DFT results

## scandium palladium antimonide ScPd2Sb (space group Fm-3m, no. 225)
r2SCAN results
enthalpy of formation: -0.9 eV per atom

## intermetallic BaCe4Y4 (space group I4/mmm, no. 139)
PBEsol results
bulk modulus B_0: 34 GPa

## intermetallic AgAu2PdIn2 (space group P3m1, no. 156)
MACE-MPA-0 (machine-learned potential) results
atomic volume: 19 Å³ per atom

## HfV4SiN2 (space group P-6m2, no. 187)
PBEsol+DMFT results
maximum dynamically screened moment of a d shell in the paramagnetic state: 0.223 Bohr magnetons
instantaneous d-shell moment (maximum over sites): 1.833 Bohr magnetons
quasiparticle mass enhancement: 1.242

## TaP (tantalum phosphide) (space group I41md, no. 109), -1% uniaxial strain along [001]
r2SCAN+rVV10 results
atomic volume: 16 Å³ per atom

## SnSi7C8 (space group R3m), +2% biaxial strain in the (0001) plane
GFN1-xTB (tight binding) results
theoretical E_g^dir: 2.527 eV

## BaCuSF (barium copper sulfur fluoride) (space group P4/nmm, no. 129)
r2SCAN+D3(BJ) results
hole effective mass (harmonic mean over directions): 1.036 m_e

## TlSbF4 (space group C2, no. 5)
PBEsol results
remark: doubtful: two programs disagree under PBEsol
effective mass of electrons: 0.87 m_e

## intermetallic AgInSn (space group F-43m, no. 216), on the lattice of CuInSn
PBEsol results
density of states N(E) averaged over approximately E_F ± 0.2 eV: 0.327 states/eV per atom
average Fermi velocity: 12.05 10⁵ m/s
VRH shear modulus G: 17.32 GPa
modulus of elasticity (Hill average): 49.67 GPa
elastic modulus C11: 147.4 GPa
elastic modulus C12: 114.1 GPa

## Pt3HfSe6Te2 (space group P3m1, no. 156)
r2SCAN+D3(BJ) results
atomic volume: 23 Å³ per atom

## C10H5Cl2NO2 (space group P-1, no. 2), at 1 GPa
GW (G0W0 from r2SCAN) results
theoretical E_g: 5.0 eV

## Ti2SnS3Se3 (space group P3m1), -1.5% uniaxial strain along [1-100]
r2SCAN+rVV10 results
mean transverse strain ε_trans: 0.365 %

## magnesium hafnium zirconium nitride Mg2HfZrN4 (space group P2/m, no. 10), +2% biaxial strain in the (001) plane
HSE06 results
theoretical E_g^dir: 2.096 eV
hole effective mass (harmonic mean over directions): 0.471 m_e
direction-averaged in-plane stress σ_ip (positive for tension): 8.796 GPa

## barium uranium manganese sulfide Ba2UMnS6 (space group Fm-3m, no. 225)
PBEsol results
largest local spin magnetic moment μ_spin: 3.640 Bohr magnetons

## SnSb4Se7 (space group P-3m1)
BEEF-vdW results
effective mass of electrons: 0.18 m_e

## zinc mercury sulfide ZnHgS2 (space group P21/m, no. 11)
HSEsol results
theoretical E_g: 1.7 eV

## intermetallic Pd5Sn (space group C2/m, no. 12)
r2SCAN results
avg. NN distance at the Pd site (12 neighbors): 2.809 Å

## Al5PAs2Sb2 (space group I-4m2, no. 119), on the lattice of Ga5PAs2Sb2
r2SCAN results
hole effective mass (harmonic mean over directions): 0.254 m_e
VRH shear modulus G: 40.43 GPa
modulus of elasticity (Hill average): 102.2 GPa
elastic modulus C11: 134.9 GPa
elastic modulus C12: 28.99 GPa

## stannite Cu2ZnGeSe4 (space group I-42m), +2% biaxial strain in the (100) plane
r2SCAN results
unit-cell edge length c: 11.41 Å
calculated density: 5.456 g/cm³
mean nearest-neighbour (NN) spacing: 2.420 Å
shortest Zn–X distance (X in the first shell): 2.487 Å
maximum first-shell bond length around zinc: 2.487 Å
lattice strain Δd/d_0 of the (100) planes: -2.384 %
experimental value: unstrained Cu2ZnGeSe4 (stannite, I-42m): a = 5.61, c = 11.047 Å (300 K); unstrained Cu2ZnGeSe4 (tetragonal stannite, I-42m): density = 5.54 g/cm³ (calculated from X-ray cell)

## intermetallic Sc3CoRh2Pt6 (space group C2/m, no. 12), -2.4% biaxial strain in the (001) plane
r2SCAN results
atomic volume: 15 Å³ per atom

## CdAu2GeS3Se (space group Cm, no. 8)
HSEsol results
atomic volume: 23 Å³ per atom

## intermetallic Sc3Hf2NbIr6 (space group Cmmm, no. 65)
MACE-MPA-0 (machine-learned potential) results
remark: without LO-TO splitting
highest-frequency Γ mode without LO–TO splitting: 269 1/cm

## YTaNi2Sn2 (space group R3m)
MACE-MPA-0 (machine-learned potential) results
remark: without LO-TO splitting
highest-frequency Γ mode without LO–TO splitting: 236 1/cm

## Al5NPAs3 (space group Imm2)
PBEsol results
hole effective mass (harmonic mean over directions): 0.280 m_e

## intermetallic Co3Cu5 (space group P4mm, no. 99)
MS-PBEl results
remark: doubtful: it includes the strain energy of another functional's geometry
enthalpy of formation: 0.1 eV per atom

## cubic potassium manganese chloride, -1% biaxial strain in the (111) plane
HSE06 results
remark: doubtful
hole effective mass (harmonic mean over directions): 1.028 m_e

## LiF2H (space group R-3m, no. 166), +1.5% biaxial strain in the (11-20) plane
LDA results
theoretical E_g^dir: 8.166 eV

## YSc4N5 (space group R-3m), -1% uniaxial strain along [1-100]
r2SCAN results
E_strain: 1.597 meV per atom
σ_uniaxial (tensile > 0): -3.856 GPa

## YPO4 (yttrium phosphate) (space group P6222, no. 180)
r2SCAN results
effective mass of electrons: 0.62 m_e

## In5GaP3Sb3 (space group P3m1)
PBEsol results
enthalpy of formation: -0.1 eV per atom

## Mn2Ni2Au (space group P4/mbm), on the lattice of Ti2Ni2Au
OFR2 results
magnetic moment per atom: 1.7 μB/atom

## intermetallic Zn2CoSn (space group P63/mmc, no. 194)
SevenNet-l3i5 (machine-learned potential) results
enthalpy of formation: 0.0 eV per atom